DFT results

Co₂AuS₄ (space group I4₁/amd), manganese atom occupying a cobalt lattice site (Mn_Co), 1 in 8 / hybrid DFT (HSE06) / total spin moment per cell: 2.201 μ_B / maximum site-projected spin moment: 3.319 μ_B
RbLiZnO₂ (space group C2/m), (100)-oriented surface, 14.3 Å film / hybrid DFT (HSE06) / calculated energy gap: 2.79 eV
ZrNbSn₂Te₂Se₆ (space group Pm) / r²SCAN+D3(BJ) / formation energy from the elements: -0.69 eV per atom
Zr5ScNbRh5 (space group P1), far pair / HSEsol (remark: doubtful: it includes the strain energy of another functional's geometry) / pairwise interaction energy ΔE_int (positive = repulsive): -0.125 eV
In₂GaAs₃ (space group R3), silicon atom occupying a gallium lattice site (Si_Ga) (site 1 of 2), 1 in 4 / SevenNet-l3i5 (machine-learned potential) / substitutional energy: 0.80 eV
MnNi₅ (space group Cmmm), (100)-oriented surface, 3.5 Å film / DFT (PBEsol) / work function: 4.81 eV
Nb₅Bi (space group Cmmm), (100)-oriented surface, 9.2 Å film / rMS-RPBEl / DOS within ~0.2 eV of EF: 0.897 states/eV per atom
ordered ScSi₀.₂₅Ge₀.₇₅ (space group Cm) / DFT (PBEsol) / DOS within ~0.4 eV of EF: 0.515 states/eV per atom / ΔE_mix vs. Cmcm ScSi and Cmcm ScGe: 4.217 meV per atom
Bi₂SbGaTe₆ (space group Pm), ultrathin sheet, 2 layers / r²SCAN+rVV10 / cleavage energy: 0.33 J/m^2
USi3 (space group Pm-3m), Hf substituting for U, 12.5% Hf / DFT (r2SCAN) / DOS within ~0.4 eV of EF: 0.682 states/eV per atom
Li9BiSb2 (space group Immm), (001) surface, 6.9 Å film / LAK / VBM depth below vacuum: 3.97 eV
MnFe3PdNi (space group Pm), Co substituting for Pd, 1 in 6 / r²SCAN+rVV10 (remark: doubtful: a reported test of magnetic order or of stability may not show what is said of it) / total spin moment per cell: 82.82 μ_B / maximum site-projected spin moment: 3.650 μ_B
SrZnB₂O₅ (space group C2), neutral interstitial argon atom (Arᵢ), 27-atom cell / hybrid DFT (HSE06) / calculated widest band gap in the vicinity of the Fermi level: 5.526 eV / calculated E_LUMO − E_HOMO: 5.526 eV
hexagonal chromium heminitride, (101̄0)-oriented surface, 12.3 Å film / DFT-LDA (remark: doubtful: it includes the strain energy of another functional's geometry) / surface energy per unit area: 3.11 J/m^2
LiCaTlSn (space group F4̄3m) / r²SCAN+D3(BJ)-ATM / volume: 24.9 A^3/atom
MgBeSn₂P₄ (space group I4̄) / SevenNet-0 (machine-learned potential) / elastic stiffness coefficient c44: 29.31 GPa / Poisson's ratio (Voigt–Reuss–Hill average): 0.335 / longitudinal sound velocity vl (polycrystalline): 5.075 km/s / polycrystalline transverse sound velocity: 2.529 km/s / Debye temperature from elastic constants: 298.5 K
CsCu₂Cl₂I (space group P2₁/m) / hybrid DFT (HSE06) / calculated energy gap: 3.48 eV
Ta₃Mo₅ (space group P4/mmm) / BEEF-vdW / DOS within ~0.4 eV of EF: 0.595 states/eV per atom
ordered Hf₀.₅Zr₀.₅NbSi (space group I4mm), (100)-oriented surface, 7.6 Å film / PET-OMAD-S (machine-learned potential) / surface energy per unit area: 2.35 J/m^2
ordered ZnS₀.₅Se₀.₂₅Te₀.₂₅ (space group I4̄), arsenic atom occupying a selenium lattice site (As_Se), 1 in 5 / hybrid DFT (HSE06) / substitutional energy: 2.29 eV
TiAlCu₆ (space group Pmm2) / EAM (force field) (remark: doubtful: it relaxed to a cell whose proportions differ from the given one's by over 8%) / ΔE_mix vs. Pmmn TiCu₃ and Pmmn AlCu₃: -2.036 meV per atom
Ni6GaAl5 (space group Cmmm) / DFT (r2SCAN) / formation energy from the elements: -0.63 eV per atom
Y₃Co₂, slab cut parallel to the (0001) plane, about 12 Å thick, with Dy for the outermost Y / DFT (PBEsol) / total magnetic moment per atom: 0.96 μ_B/atom
hexagonal tungsten monocarbide, sulfur atom occupying a carbon lattice site (S_C), 1 in 18 / DFT (PBEsol) / substitutional energy: 0.58 eV